crystal	space group	system	method	remark	result
Ti3C	P-3m1	-	r²SCAN	-	cell volume per atom 14 Å3/atom
Ba2NbMoO6	Fm-3m	double counting: following, kelvin: 600	r²SCAN+DMFT at 600 K	-	magnetic-ion character at the poorer band edge in DMFT, set to 0 if gapless or if a wide band determines the gap 69 %
Nb2Mn4Ga3C3 (niobium manganese gallium carbide)	Cmcm, #63	-	r²SCAN	-	cell volume per atom 12 Å3/atom
LiY2O2N	R3m, #160	-	r²SCAN+rVV10	-	net spin moment 0.0 Bohr magnetons per atom
Sr12Co5MnGa6As6O18	C222	-	r²SCAN	-	formation energy from the elements -2.1 eV atom⁻¹
gamma-Si3N4	-	-	diffusion Monte Carlo on cohesion (with LDA's fixed nodes, against r²SCAN)	-	DMC correction to E_coh 0.04 eV atom⁻¹
RaBiO3 (radium bismuth oxide)	I4/m, #87	-	r²SCAN	-	calculated bandgap 0.1 eV
Co6Pd3C (cobalt palladium carbide)	Fmmm, #69	-	r²SCAN	the magnetic order is undecided	maximum local moment m_max 2.15 μB; J_s 0.00 T; absolute spin polarisation at the Fermi level 0.00 %; min(E_non-FM) − E_FM -1 meV per magnetic atom
B4CN4	P-3m1	-	r²SCAN+rVV10	-	density ρ 2.33 g/cm³; decomposition energy ΔE_d (compound minus competing phases) 2 meV per atom; cohesive energy E_c 7.02 eV atom⁻¹; Fermi-level density of states 0.00 per eV per atom
GeSiS	P6_3/mmc, #194	-	r²SCAN+rVV10	-	density ρ 3.40 g/cm³; decomposition energy ΔE_d (compound minus competing phases) 187 meV per atom; cohesive energy E_c 4.17 eV atom⁻¹; Fermi-level density of states 0.03 per eV per atom
La11V12O36 (lanthanum vanadium oxide)	P1, #1	-	r²SCAN+U	-	net spin moment 0.0 Bohr magnetons per atom
LiFe2SbO6	Cmc2_1, #36	-	r²SCAN+U	-	density ρ 5.28 g/cm³; decomposition energy ΔE_d (compound minus competing phases) 102 meV per atom
BaSi(PO4)2	C2/m, #12	-	r²SCAN	-	modulus of rigidity (G) 62 GPa; Young's modulus 150 GPa
ordered AgZr0.5Ti0.5NS	Pm, #6	-	r²SCANh	-	cell volume per atom 16 Å3/atom
BiPtTiO6 (bismuth platinum titanium oxide)	P312, #149	-	r²SCAN+rVV10	-	formation energy from the elements -1.7 eV atom⁻¹
Cr5B (chromium boride)	Cmcm, #63	-	r²SCAN	-	cell volume per atom 12 Å3/atom
RbPaS3 (rubidium protactinium sulfide)	Cmcm, #63	-	HSEsol	-	calculated smallest direct band-gap energy E_g,dir 2.67 eV; calculated E_gap with SO coupling 2.50 eV; density ρ 4.95 g/cm³; decomposition energy ΔE_d (compound minus competing phases) 14 meV per atom
Pd3InAs3 (palladium indium arsenide)	Pc, #7	-	r²SCAN+rVV10	-	cell volume per atom 18 Å3/atom
CaCr2O4	Pmma	-	r²SCAN+U	-	modulus of rigidity (G) 67 GPa; Young's modulus 172 GPa
TiTe3 (titanium telluride)	P2_1/m, #11	(001) slab	r²SCAN+rVV10	-	E_surf 0.2 J/m^2
MgHg2As2 (magnesium mercury arsenide)	P4_2/nmc, #137	-	r²SCAN+rVV10	-	cell volume per atom 26 Å3/atom
FeCo2B (iron cobalt boride)	Pnma, #62	(110) slab	r²SCAN	-	E_vac − E_F 4.9 eV
intermetallic Co2Ni	Fd-3m, #227	double counting: fixed, bands: pbesol, kelvin: 600	PBEsol+DMFT at 600 K with a fixed double counting, paramagnetic	-	DMFT bandgap E_g in the PM phase 0.0 eV; DMFT quasiparticle mass enhancement m*/m_b 2.57; DMFT electronic specific heat coefficient per formula unit 93.6 mJ/(mol K²); maximum persistent local magnetic moment along one axis in the paramagnetic state (DMFT) 0.96 μB; largest DMFT instantaneous local moment m_inst along the spin quantisation axis 1.63 μB
Mn(SCN)2	C2/m, #12	-	r²SCAN+rVV10	-	net magnetisation per magnetic atom with non-collinear spins allowed 0.00 μB
Ti6Ge (titanium germanide)	C2/m, #12	-	r²SCAN	-	maximum local moment m_max 0.62 μB; J_s 0.00 T; absolute spin polarisation at the Fermi level 0.00 %
FeInWO6	P312	-	r²SCAN+U	-	energy gain ΔE of the spin-spiral (SS) state vs. the lowest collinear state 0.3 meV per magnetic atom
Sr2MoOS3	P1	-	r²SCAN	-	cell volume per atom 21 Å3/atom
intermetallic Co3Ni	P6_3/mmc, #194	-	PBEsol+DMFT at 600 K with a fixed double counting	-	magnetic-ion character at the poorer band edge in DMFT, set to 0 if gapless or if a wide band determines the gap 0.00 %
ZnBeSe2 (zinc beryllium selenide)	I-42d, #122	-	r²SCAN+rVV10	-	formation energy from the elements -0.9 eV atom⁻¹
intermetallic Zr5GaBi	P-6, #174	-	r²SCAN	-	formation energy from the elements -0.4 eV atom⁻¹
Cr5Nb2W2O18	P42nm	-	r²SCAN+U	-	bulk modulus K 231 GPa
intermetallic Fe2Pd	I4/mmm, #139	-	r²SCAN	-	net spin moment 2.1 Bohr magnetons per atom